{"formula": "Ga4Al3P4As3", "sg": "R3m", "case": "Pb substituting for Al (site 3 of 3), 1 in 9", "xc": "r2SCAN", "remark": "doubtful: the k-mesh, or the interpolation on it, may be too coarse", "net spin moment of the cell [μB]": 0.249, "largest spin moment on one atom [μB]": 0.031}
{"formula": "In3Hf5", "sg": "Cmmm", "case": "neutral Hf-site vacancy (VHf) (site 3 of 3), 32-atom simulation cell, Hf-rich chemical potentials", "xc": "HSE06", "remark": "doubtful: it includes the strain energy of another functional's geometry", "defect formation energy [eV]": 1.77}
{"formula": "Nb2YBa3O9", "sg": "P-3m1", "case": "neutral interstitial Y (Y_i), 30 atoms per supercell", "xc": "r2SCAN", "density of states within about 0.4 eV of the Fermi level [states/eV per atom]": 0.291}
{"formula": "NiY6Sb2", "sg": "P-62m", "xc": "r2SCAN", "density of states within about 0.4 eV of the Fermi level [states/eV per atom]": 0.707, "spin polarisation near the Fermi level [%]": 8.21, "largest spin moment on one atom [μB]": 0.467}
{"formula": "Ba4PI5", "sg": "P-1", "case": "Se atom occupying an I lattice site (SeI) (site 3 of 3), site fraction 1/15", "xc": "HSE06", "substitution energy [eV]": 1.13}
{"formula": "beta-magnesium silicide", "case": "Ir atom occupying a Mg lattice site (IrMg), site fraction 1/32", "xc": "LAK", "remark": "doubtful: it includes the strain energy of another functional's geometry", "substitution energy [eV]": 1.25}
{"formula": "AuCuRb10O4Te2", "sg": "I4/mmm", "xc": "PBEsol", "volume [Å³ per atom]": 32.6}
{"formula": "AlIrMnNb", "sg": "F-43m", "xc": "r2SCAN", "lattice constant a [Å]": 6.087}
{"formula": "Al5V4 (001) surface", "sg": "I4/mmm", "case": "3.5 Å thick layer", "xc": "r2SCAN+rVV10", "density of states within about 0.2 eV of the Fermi level [states/eV per atom]": 1.039}
{"formula": "Ga4In4As3Sb5", "sg": "P1", "case": "neutral Sb antisite on the Ga site (SbGa) (site 4 of 4), 32 atoms per supercell", "xc": "r2SCAN", "mean outward shift of the defect site's first shell of neighbours [Å]": 0.264, "largest shift of a host atom [Å]": 0.310}
{"formula": "AlInS3", "sg": "C2/m", "xc": "r2SCAN+D3(BJ)", "calculated smallest direct gap [eV]": 1.968}
{"formula": "CdBa2PoO6", "sg": "Fm-3m", "case": "As atom occupying a Po lattice site (AsPo), site fraction 1/4", "xc": "revM06", "remark": "doubtful: the moment doesn't fit the electron count, so bands are partly filled on this k-mesh", "calculated widest gap near the Fermi level [eV]": 1.551, "calculated gap between filled and empty levels [eV]": 0.000, "net spin moment of the cell [μB]": 0.500, "largest spin moment on one atom [μB]": 0.122}
{"formula": "CdTe", "sg": "Pbca", "case": "(010) surface, 18.4 Å film", "xc": "HSE06", "surface energy [J/m²]": 0.15}
{"formula": "VPtS4", "sg": "C2/m", "xc": "r2SCAN+D3(BJ)", "mean spacing of the layers [Å]": 5.368}
{"formula": "β-strontium orthosilicate", "xc": "PBE0", "calculated widest gap near the Fermi level [eV]": 7.062, "calculated gap between filled and empty levels [eV]": 7.062}
{"formula": "PdIrCa6Sr2", "sg": "Fm-3m", "case": "neutral N at an interstitial site (N_i), supercell size: 40 atoms, reference: pure elements", "xc": "HSE06", "remark": "doubtful: it includes the strain energy of another functional's geometry", "defect formation energy [eV]": -1.33}
{"formula": "MgMnF4", "sg": "C2/c", "case": "(001) surface, 7.3 Å film", "xc": "vdW-DF2", "calculated band gap [eV]": 1.92}
{"formula": "Fe2VSc (110) surface", "sg": "P4/mmm", "case": "8.2 Å thick layer", "xc": "r2SCAN", "remark": "doubtful: a missing or small moment may come from starting with too little spin, or none", "density of states within about 0.2 eV of the Fermi level [states/eV per atom]": 0.771}
{"formula": "Hg2Cd3S3Se2 (100) surface", "sg": "C2", "case": "4.7 Å thick layer", "xc": "HSE06", "calculated smallest direct gap [eV]": 3.175}
{"formula": "Ni5AsTe2", "sg": "I4/mmm", "case": "nanosheet, layer number N = 1", "xc": "rev-vdW-DF2", "remark": "doubtful: it includes the strain energy of another functional's geometry", "energy of formation [eV per atom]": -0.14}
{"formula": "VCoS3", "sg": "P2_1/m", "xc": "SevenNet-0 (machine-learned potential)", "energy of formation [eV per atom]": -0.70}
{"formula": "Al2Ir (001) surface", "sg": "Cmcm", "case": "17.8 Å thick layer", "xc": "r2SCAN", "calculated band gap [eV]": 0.00}
{"formula": "FeNaP", "sg": "P4/nmm", "xc": "HSE06", "calculated band gap [eV]": 0.00}
{"formula": "Cu3AgCo3 (11-20) surface", "sg": "R3m", "case": "3.8 Å thick layer", "xc": "r2SCAN", "mean distance to the nearest neighbour [Å]": 2.392, "distance between the film's outermost nuclei [Å]": 3.096, "shortest distance between two atoms [Å]": 2.184}
{"formula": "InRh2La2 (100) surface", "sg": "P4/mbm", "case": "3.8 Å thick layer", "xc": "r2SCAN+SOC", "surface energy [J/m²]": 1.00}
{"formula": "B20 osmium monosilicide", "xc": "WC", "remark": "doubtful: it includes the strain energy of another functional's geometry", "energy of formation [eV per atom]": -0.37, "lab value": "formation enthalpy -65.2 kJ/mol (298 K)"}
{"formula": "WO2", "sg": "Fm-3m", "xc": "HSE12s", "calculated band gap [eV]": 0.00}
{"formula": "In2Ag9Sr3", "sg": "C2/m", "case": "La atom occupying a Sr lattice site (LaSr) (18-fold site), site fraction 1/6", "xc": "rMS-RPBEl", "density of states within about 0.4 eV of the Fermi level [states/eV per atom]": 0.437}
{"formula": "Nb6Mn3O11", "sg": "P-3m1", "case": "neutral Nb interstitial, 40-atom cell", "xc": "mBEEF", "remark": "not the ground state; doubtful: the moment doesn't fit the electron count, so bands are partly filled on this k-mesh", "net spin moment of the cell [μB]": 28.63, "largest spin moment on one atom [μB]": 4.522}
{"formula": "HgZrS2 (100) surface", "sg": "C2/c", "case": "12.4 Å thick layer", "xc": "r2SCAN", "remark": "doubtful", "electron affinity [eV]": 5.09}
{"formula": "chalcopyrite zinc tin phosphide", "case": "Nb atom occupying a Sn lattice site (NbSn), site fraction 1/8", "xc": "r2SCAN", "lattice constant a [Å]": 5.637, "lattice constant c [Å]": 11.32, "mean distance from the doped site to its 4 nearest neighbours [Å]": 2.433, "change in volume per atom [%]": -0.470}
{"formula": "CdCN2", "sg": "R-3m", "xc": "HLE16", "calculated widest gap near the Fermi level [eV]": 3.208, "calculated gap between filled and empty levels [eV]": 3.208}